DFT results

tetragonal AlInP₂ [P-4m2, #115], point defect Cu_Al by r2SCAN → distance from the Cu atom to its nearest neighbour, P (charge -2) 2.31 Å, displacement of the Cu atom from the lattice site (charge -2) 0.01 Å